Simulation summary

Crystal; Symmetry; Method; Result; experiment
Cs2SiTe3O12; R-3m, No. 166; DFT-r2SCAN; "theoretical density 5.87 g/cc; formation energy ΔEcp relative to the most competing phases -28 meV/atom; cohesion energy 4.20 eV per atom"; -
α-SnPbF4; -; r²SCAN+rVV10; "theoretical density 7.12 g/cc; formation energy ΔEcp relative to the most competing phases -12 meV/atom; cohesion energy 4.21 eV per atom"; density 6.57 g/cm³ (tetragonal, X-ray density)
Ca2SiSe4; Fd-3m, No. 227; r²SCAN+rVV10; "theoretical density 3.91 g/cc; formation energy ΔEcp relative to the most competing phases 181 meV/atom; cohesion energy 4.23 eV per atom"; -
LiSc2Ge; Fm-3m; BEEF-vdW; "theoretical density 3.83 g/cc; DOS at the Fermi level 0.74 per eV per atom"; -
Y2AgF7; R-3m; DFT-r2SCAN; "theoretical density 4.76 g/cc; formation energy ΔEcp relative to the most competing phases 64 meV/atom; cohesion energy 5.49 eV per atom"; -
Ta2PdSe5; C2/m, No. 12; DFT-r2SCAN; "theoretical density 8.21 g/cc; formation energy ΔEcp relative to the most competing phases 19 meV/atom; cohesion energy 4.89 eV per atom; DOS at the Fermi level 0.34 per eV per atom"; -
wolframite-type MgWO4; P2/c; r²SCAN+U; theoretical density 6.89 g/cc; density 6.89 g/cm³
ReO2; Pbcn, No. 60; DFT-r2SCAN; "theoretical density 11.61 g/cc; cohesion energy 6.05 eV per atom"; density 11.4 g/cm³ (orthorhombic)
ZrNdB2S; P3m1, No. 156; DFT-PBE; "theoretical density 6.38 g/cc; formation energy ΔEcp relative to the most competing phases 355 meV/atom; DOS at the Fermi level 0.26 per eV per atom"; -
VNb4Si3; I4/mcm, No. 140; DFT-r2SCAN; "theoretical density 6.87 g/cc; formation energy ΔEcp relative to the most competing phases 4 meV/atom; cohesion energy 6.26 eV per atom; DOS at the Fermi level 0.44 per eV per atom"; -
VAlLiF6; P-31c, No. 163; r²SCAN+U; theoretical density 3.65 g/cc; -
MoTiC2; R-3m, No. 166; DFT-r2SCAN; "theoretical density 6.85 g/cc; cohesion energy 6.91 eV per atom; DOS at the Fermi level 0.31 per eV per atom"; -
VMnLiO4; Cmcm, No. 63; r²SCAN+U; "theoretical density 3.71 g/cc; formation energy ΔEcp relative to the most competing phases -5 meV/atom"; -
Cd4I5Cl; P3m1; r²SCAN+rVV10; "theoretical density 5.40 g/cc; formation energy ΔEcp relative to the most competing phases 40 meV/atom; cohesion energy 2.10 eV per atom"; -
cubic CaGeO3 perovskite; -; r²SCAN+rVV10; "theoretical density 5.17 g/cc; formation energy ΔEcp relative to the most competing phases 94 meV/atom; cohesion energy 5.47 eV per atom"; CaGeO3 (perovskite, Pnma): density 5.17 g/cm³
AgMgLa; P-62m, No. 189; DFT-r2SCAN; "theoretical density 5.70 g/cc; formation energy ΔEcp relative to the most competing phases -26 meV/atom; cohesion energy 3.11 eV per atom; DOS at the Fermi level 1.04 per eV per atom"; -